Computed values

Compound & Case & Theory & Result \\
\hline
bare Cu(111) & reaction IMe → C5H7N2* + H* (by C-H scission; IMe = 1,3-dimethylimidazol-2-ylidene), 0.88 nm² cell & r²SCAN+rVV10 & C–H separation at the saddle point for the bond that breaks 1.64 Å; lower bound on the imaginary frequency of the transition state 1040 1/cm; ΔE$_{ZPE}$ of the transition state with respect to the isolated reactants -0.16 eV \\
bare W(110) slab & reaction HfCp(OMe)3 → HfC8H12O3* + H* + H* (in which further bonds part too; HfCp(OMe)3 = (cyclopentadienyl)trimethoxohafnium), surface cell area 1.13 nm² & r²SCAN+rVV10 & C–H separation at the saddle point for the bond that breaks 1.32 Å; lower bound on the imaginary frequency of the transition state 334 1/cm; ΔE$_{ZPE}$ of the transition state with respect to the isolated reactants -0.24 eV \\
bare Ru(0001) slab & reaction Ru(dmbd)(CO)3 → C9H9O3Ru* + H* (by C-H scission; Ru(dmbd)(CO)3 = tricarbonyl(2,3-dimethylbutadiene)ruthenium), surface cell area 1.01 nm² & r²SCAN+rVV10 & C–H separation at the saddle point for the bond that breaks 1.55 Å; lower bound on the imaginary frequency of the transition state 849 1/cm \\
bare Mo(110) slab & reaction HCOOH → CHO2* + H* (by C-H scission), surface cell area 1.12 nm² & r²SCAN+rVV10 & C–H separation at the saddle point for the bond that breaks 1.41 Å; lower bound on the imaginary frequency of the transition state 548 1/cm; ΔE$_{ZPE}$ of the transition state with respect to the isolated reactants -0.14 eV \\